Formula & Space group & System & Functional & Remark & Result \\
\hline
five-coordinate site of α-AlF$_3$(01$\bar{1}$2) & - & ligand transfer F* + SiCl(CH3)3 → Cl* + SiF(CH3)3, which hands Cl to a top Al atom (originally bonded to 5 F), 1.92 nm² slab cell & HSE06-D3(BJ)//r²SCAN+rVV10 & not checked against measurements; the ligand ends on another atom & ΔE$_r$ from the lowest-energy bound state found to the separated products 1.73 eV \\
single Co adatom on Cu(100) with 0.25 ML Pb substituted into the top layer & - & - & r²SCAN+rVV10 & the adatom is metastable, as it's lower once it enters or rearranges the surface; the added element's arrangement is assumed & nearest-neighbor Cu distance at the lowest-energy site 2.33 Å; height above the topmost atom of the clean surface at the most stable adsorption site 0.82 Å; Bader charge at the lowest-energy site 0.14 e; unsigned Hirshfeld spin moment of the adatom in its ground-state adsorption site 2.05 μ_B \\
(111) face of bare rhodium & - & ordered monolayer of the alkyne C20H38 (R-C≡CH → RCC* + ½ H2, R = octadecyl), 4.02 molecules per square nanometre, with 1 in the computational cell & rev-vdW-DF2 & this kind of calculation missed its lab check; such tilts were far too large & tail tilt angle θ from the surface normal 46 ° \\
acetic acid vapor adsorbed on unpassivated Ni(100) & - & molecularly adsorbed at 1.04 per nm² & vdW-DF2 & - & d$_{min}$(C_ads-Ni_surf) 2.03 Å \\
trigonal V$_2$N (divanadium nitride) & P$\bar{3}$1m, no. 162 & vacancy-mediated beryllium diffusion, substitutional on the V site, paired with a V vacancy, chemical potentials limited by the elemental phases or spontaneous vacancy formation, competing compounds neglected & DFT (r2SCAN) & this method missed its lab check; a structure wasn't relaxed in its final electronic state; diffusion in real samples may be far faster & E$_a$ for diffusion, equilibrium c$_v$, V-rich 4.90 eV; E$_a$ for diffusion, equilibrium c$_v$, N-rich 3.26 eV \\
GaN (gallium(III) nitride) & - & interstitial iridium, in the q = +3 charge state & DFT (r2SCAN) & such values missed their lab check & mean N 1s BE shift vs. defect-free bulk in the initial-state approximation (3 atoms 2.2 Å from the defect centre, lower-valued of 2 groups at this distance) 1.96 eV; initial-state N 1s core-level binding energy shift relative to the pristine crystal, averaged over 3 atoms at 2.2 Å from the defect center (higher value of 2 inequivalent site types at that distance) 2.10 eV \\
4H-SiC & P63mc & interstitial N next to interstitial N, 4H polytype, charge -2, on the C site with 4 Si at 1.88 to 1.90 Å, atom: N with 1 C at 1.44 Å and 2 Si at 1.67 to 1.75 Å, part of the defect & HSE06 ΔSCF on r²SCAN geometries & such values missed their lab check & N 1s XPS chemical shift vs. N on the C site (q = +1) -3.51 eV \\
Si-substituted GaSb (F-43m, 3.12% Si occupancy on the Sb site, 5.5×10²⁰ cm⁻³) & - & neutral dopants in a periodic supercell, lattice constants fixed at the undoped r2SCAN+rVV10 values, without SOC & DFT (r2SCAN) & the same calculation in HSE06 missed its lab check & Moss–Burstein shift from rigid-band doping of the pure host to the same hole concentration 0.487 eV; optical effective mass m*$_{opt}$ (undoped host, rigid bands, same hole concentration) 0.320 m_e; unscreened plasma energy of the undoped host in the rigid-band approximation at the same hole concentration 1.54 eV \\